DFT results

Task: estimate the PET-OMat-S (machine-learned potential) result for tetragonal Ti7C3N4 (space group I4mm).
Answer: volume 9.9 Å³/atom